First-principles data

Task: estimate the ωB97X-D3(BJ) result for gaseous WO2H2 (name: dihydridodioxotungsten).
Answer: zero-point energy 0.568 eV, lowest harmonic wavenumber 348 cm-1 and highest harmonic wavenumber 2030 cm-1

Task: estimate the ωB97X-D3(BJ) result for gaseous SiHMeCl⁺ (singlet, cation of: chlorohydrido(methyl)silicon).
Answer: zero-point energy 1.265 eV, lowest harmonic wavenumber 47 cm-1 and highest harmonic wavenumber 3178 cm-1

Q: What does ωB97X-D3(BJ) give for gaseous TiF3Cl⁻ (doublet, anion of: chlorotrifluorotitanium)?
A: The zero-point energy is 0.180 eV, the lowest harmonic wavenumber is 94 cm-1 and the highest harmonic wavenumber is 639 cm-1.

Q: What does ωB97X-D3(BJ) give for gaseous C5F12⁺ (doublet, cation of: perfluoropentane)?
A: The zero-point energy is 1.753 eV.

Task: estimate the ωB97X-D3(BJ) result for gaseous Pd(OH)2⁺ (quartet, cation of: dihydroxopalladium).
Answer: zero-point energy 0.657 eV, lowest harmonic wavenumber 137 cm-1 and highest harmonic wavenumber 3716 cm-1

Q: What does ωB97X-D3(BJ) give for gaseous Al(vinyl)Cl⁺ (singlet, cation of: chloro(vinyl)aluminium)?
A: The zero-point energy is 1.201 eV, the lowest harmonic wavenumber is 88 cm-1 and the highest harmonic wavenumber is 3241 cm-1.

Q: What does ωB97X-D3(BJ) give for gaseous RuBr(CO)3⁻ (singlet, anion of: bromotricarbonylruthenium)?
A: The zero-point energy is 0.698 eV, the lowest harmonic wavenumber is 48 cm-1 and the highest harmonic wavenumber is 2102 cm-1.

Task: estimate the ωB97X-D3(BJ) result for gaseous Se(NCO)2⁻ (doublet, anion of: bis(isocyanato)selenium).
Answer: zero-point energy 0.667 eV, lowest harmonic wavenumber 30 cm-1 and highest harmonic wavenumber 2299 cm-1